bare W(110) versus amorphous Si3N4 with 4.3 NH2 and 4.3 NH per nm², initial uptake of tetrakis(dimethylamido)molybdenum after the inhibitor (dimethylamino)trimethylsilane (100 Pa; a full layer wherever it stays), precursor at 10 Pa by transition-state theory on optB88-vdW//r²SCAN+rVV10 (no better than guessing on published processes) (remark: r2SCAN+rVV10 missed its lab check on sticking probabilities; first steps on ideal surfaces, not a film's selectivity; one patch of a glass that a learned potential made; the reference surface relaxed to a lower form; the slab has a lower form; this approach missed its lab check on selectivity; uptake on W(110) may be too high) → log10 of the uptake rate ratio of W(110) to Si3N4 at 150 °C -16.0, log10 of the uptake rate ratio of W(110) to Si3N4 at 250 °C -13.6, log10 of the uptake rate ratio of W(110) to Si3N4 at 350 °C -12.0